## ZrTi2Te6 (P-31m)
rev-vdW-DF2 results
E_f: -0.77 eV per atom

## Mg8Pt2Ni (C2/m)
WC results
remark: doubtful: it includes the strain energy of another functional's geometry
E_f: -0.39 eV per atom

## tetragonal scandium palladium germanide (ScPd₇Ge₂) (I4/mmm, #139)
optPBE-vdW results
remark: doubtful: it includes the strain energy of another functional's geometry
E_f: -0.60 eV per atom

## PdCo2NiGe2 (P3m1)
optB86b-vdW results
remark: doubtful: it includes the strain energy of another functional's geometry
E_f: -0.22 eV per atom

## Nb2FePtSn2 (I-42d)
HSE results
E_f: -0.27 eV per atom

## orthorhombic PbSnGe₄Si₁₀ (Amm2, #38)
HSE results
E_f: 0.11 eV per atom

## tetragonal Cr₆N₂AsP (I4̄2m, #121)
HSE results
remark: doubtful
E_f: 0.00 eV per atom

## Nb3C2 (R-3c)
GGA-PBEsol results
E_f: -0.61 eV per atom